Calculated properties

C16H22Cl2N2O6PdS2 [#2]
functional: r2SCAN+rVV10
⟨q_Bader⟩(N): -1.28 e
⟨q_Bader⟩(H): 0.15 e
⟨q_Bader⟩(Pd): 0.75 e
⟨q_Bader⟩(C): 0.29 e
⟨q_Bader⟩(O): -1.27 e
⟨q_Bader⟩(S): 1.26 e

Ti2Rh2Zn3 [#12]
functional: r2SCAN meta-GGA
⟨q_Bader⟩(Ti): 1.43 e
⟨q_Bader⟩(Rh): -1.32 e
⟨q_Bader⟩(Zn): -0.07 e

Na2TaCl6 [#14]
functional: r2SCAN+rVV10
⟨q_Bader⟩(Na): 0.89 e
⟨q_Bader⟩(Ta): 2.30 e
⟨q_Bader⟩(Cl): -0.68 e

SrLaON [#57]
functional: r2SCAN meta-GGA
⟨q_Bader⟩(Sr): 1.51 e
⟨q_Bader⟩(La): 1.84 e
⟨q_Bader⟩(O): -1.51 e
⟨q_Bader⟩(N): -1.84 e

Li3MnTi2Se6 [P-1]
functional: r2SCAN meta-GGA
⟨q_Bader⟩(Li): 0.90 e
⟨q_Bader⟩(Mn): 1.19 e
⟨q_Bader⟩(Ti): 1.70 e
⟨q_Bader⟩(Se): -1.22 e

La2Mg16Al [#160]
functional: r2SCAN meta-GGA
⟨q_Bader⟩(La): 1.13 e
⟨q_Bader⟩(Al): -2.30 e

NiPd5Se8 [F-43m]
functional: r2SCAN meta-GGA
⟨q_Bader⟩(Ni): 0.40 e
⟨q_Bader⟩(Pd): 0.27 e
⟨q_Bader⟩(Se): -0.22 e

CaGa2O(BO3)2 [#155]
functional: r2SCAN meta-GGA
⟨q_Bader⟩(Ca): 1.66 e
⟨q_Bader⟩(Ga): 2.01 e
⟨q_Bader⟩(B): 2.42 e
⟨q_Bader⟩(O): -1.50 e

platinum ditelluride [#166]
functional: r2SCAN+rVV10
⟨q_Bader⟩(Pt): -0.43 e
⟨q_Bader⟩(Te): 0.21 e

C13H9BF2N2S [Cc]
functional: r2SCAN+rVV10
⟨q_Bader⟩(C): 0.09 e
⟨q_Bader⟩(H): 0.11 e
⟨q_Bader⟩(B): 2.43 e
⟨q_Bader⟩(N): -1.54 e
⟨q_Bader⟩(S): 0.30 e
⟨q_Bader⟩(F): -0.86 e

CsLiSrBr4 [#11]
functional: r2SCAN+rVV10
⟨q_Bader⟩(Cs): 0.86 e
⟨q_Bader⟩(Li): 0.88 e
⟨q_Bader⟩(Sr): 1.60 e
⟨q_Bader⟩(Br): -0.84 e

ZrNiGe [P21/m]
functional: r2SCAN meta-GGA
⟨q_Bader⟩(Zr): 1.54 e
⟨q_Bader⟩(Ni): -0.48 e
⟨q_Bader⟩(Ge): -1.06 e